NRuW (P2/m) was studied in PBEsol, where its bulk modulus equals 348 GPa.
CdHgTe2 (I-42d) was studied in PET-OMAD-S (machine-learned potential), where its bulk modulus equals 39 GPa.
Within PET-OMAD-S (machine-learned potential), TaCo2Al (P4/mmm) is found to have a bulk modulus of 200 GPa.
CdHgZn4S4Se2 (Cm) was studied in PBEsol, where its bulk modulus equals 68 GPa.
Within PBEsol, Al3CuNiRu (Amm2) is found to have a bulk modulus of 153 GPa.
AsPSr2Zn (P21/m) was studied in PBEsol, where its bulk modulus equals 40 GPa.
Within BEEF-vdW, Cu7Ge (Fm-3m) is found to have a bulk modulus of 116 GPa.
Within PBEsol, BrI2K2Na (Immm) is found to have a bulk modulus of 14 GPa.